DFT results

Crystal & System & Functional & Remark & Energy to remove a neutral F atom to infinity without relaxation [eV] \\
\hline
initially clean Si(100)-p(2×2) (asymmetric dimers) with 3.4 HF/nm² added & recoil ejection of F from the surface, kick along the outward normal to the F atom, which has 1 F-Si bond to the surface and is outermost, 1.18 nm² cell at 0 K & r2SCAN & this method missed its lab check on differences between elements' cohesive energies & 5.80 \\